Calculated properties

BPSG with an atomic ratio B:P:Si = 3:2:14 (modeled as Si28B6P4O75), reaction P-O + H2S → P-SH + H-O of one molecule with one P-O bond, at one 1.58 Å bond picked for a low transition state, with the attacked P bonded to 4 O, and the leaving O to 1 P and 1 Si at an angle of 131° to the bond, in the product by r²SCAN+rVV10 (remark: the glass is a bond-switching model) -> distance of the departing oxygen atom from the attacked phosphorus atom 3.37 Å, r(P_attacked–S_molecule) 2.04 Å, interatomic distance between the reacting molecule's S and the migrating H 4.35 Å, distance between the leaving O and the transferred H 1.00 Å